Simulation summary

Within r2SCAN meta-GGA, the HfZr₄C₄(310) surface in I4/m, #87 is found to have a surface energy σ of 1.90 J m⁻². the ZrCuSi(013) surface in Pnma, #62 was studied in r2SCAN meta-GGA, where its surface energy σ equals 2.03 J m⁻². the ordered KTe₀.₅Se₁.₅(100) surface in P2₁/c, #14 was studied in r²SCAN+rVV10, where its surface energy σ equals 0.17 J m⁻². the Ca₆SnO₈(111) surface in Fm3̄m, #225 was studied in r2SCAN meta-GGA, where its surface energy σ equals 1.64 J m⁻². Within r2SCAN meta-GGA, the ordered Mg₀.₇₅Zn₀.₂₅S(100) surface in Pmn2₁, #31 is found to have a surface energy σ of 0.60 J m⁻². Within r²SCAN+rVV10, the (121) surface of LaNi3B in Imma (no spin) is found to have a surface energy σ of 1.85 J m⁻². Within r²SCAN+rVV10, the (10-1) surface of As3TeSe6 in P21/m (remark: perhaps lowered by a distortion) is found to have a surface energy σ of 0.28 J m⁻². Within r2SCAN meta-GGA, the BiCu₈Mg₄Ge₄Te₁₅(210) surface in Cm, #8 is found to have a surface energy σ of 0.36 J m⁻². Within r2SCAN meta-GGA, the Nd₂Rh₄In₃(312̄) surface in C2/m, #12 is found to have a surface energy σ of 1.04 J m⁻². the Zr₃ON(101̄) surface in C2/m, #12 was studied in r2SCAN meta-GGA, where its surface energy σ equals 1.46 J m⁻². Within r²SCAN+rVV10, the ZrNi₄As₂(110) surface in P4₂/mnm, #136 is found to have a surface energy σ of 1.93 J m⁻². The (201) surface of CuMgO2 in Cmme was studied in r²SCAN+rVV10, where its surface energy σ equals 1.15 J m⁻². Within r²SCAN+rVV10, the (110) surface of InSb2Se in P4/mmm is found to have a surface energy σ of 0.39 J m⁻². the Cu₁₆Fe₇PdSn₈Se₃₂(001) surface in I4̄2m, #121 was studied in r2SCAN meta-GGA, where its surface energy σ equals 0.58 J m⁻². The (101) surface of TiNiSi-type LaPtSn in Pnma was studied in r²SCAN+rVV10, where its surface energy σ equals 1.09 J m⁻². Within r2SCAN meta-GGA, the LiBi₄Cu₃W₈O₃₂(001) surface in P1̄, #2 is found to have a surface energy σ of 0.56 J m⁻². Within r2SCAN meta-GGA, the chalcopyrite lithium indium ditelluride(102) surface is found to have a surface energy σ of 0.36 J m⁻². the HfTe₄(102) surface in P2₁/m, #11 was studied in r2SCAN meta-GGA, where its surface energy σ equals 0.11 J m⁻². Within r2SCAN meta-GGA, the Sc₂ZnN(130) surface in Cmcm, #63 is found to have a surface energy σ of 1.47 J m⁻². the wolframite-type nickel(II) molybdate(111̄) surface in P2/c, #13 was studied in r2SCAN meta-GGA, where its surface energy σ equals 0.87 J m⁻². Within r²SCAN+rVV10, the Ga₄SnSb₂Te(110) surface in I4̄2m, #121 is found to have a surface energy σ of 0.65 J m⁻². Within r2SCAN meta-GGA, the CaCuZnGe₂(104) surface in I4̄m2, #119 is found to have a surface energy σ of 0.95 J m⁻². The (112) surface of Nb2Si in I4/mcm was studied in r2SCAN meta-GGA, where its surface energy σ equals 2.44 J m⁻². the L12 Pt₃Ag(110) surface in Pm3̄m, #221 was studied in r2SCAN meta-GGA, where its surface energy σ equals 1.62 J m⁻².